First-principles data

[PBEsol on rescaled r2SCAN geometries] one fluorine atom introduced into the amorphous Ta2N structure, avg. over cells, w/o ZPE (remark: not checked against measurements; a cell of the glass isn't fully settled; for H in metallic glasses such barriers are mostly above the measured ones; a learned potential made the glass): permeation activation energy E_P per atom with respect to F2 gas = -0.75 eV
[HISS] Si4O5N2 on Si(001), Si dangling bond (backed by three Si, a centre of the Pb family) near the interface, 0.9 Å into the Si from interface 1, total charge 0, reaction: Si• + H2 → Si-H + H (remark: one path at one site in one model; the released atom ends up bonded, not free; the reactants have a lower arrangement; the same calculation in HSE06 missed its lab check): forward reaction barrier = 0.36 eV, energy difference between final and initial states, E_f − E_i = -0.07 eV